Rb2LiRhF6 in R-3m, rhombohedral by DFT (r2SCAN) -> splitting of the top two valence bands 0.00 eV
GeOF2 in P2_1, monoclinic by r²SCAN+rVV10 -> splitting of the top two valence bands 0.00 eV
Na3AcS3 in R-3 by r²SCAN+rVV10 -> splitting of the top two valence bands 0.00 eV
Na2Er2O(BO3)2 in P2_1/c, monoclinic by DFT (r2SCAN) -> splitting of the top two valence bands 0.00 eV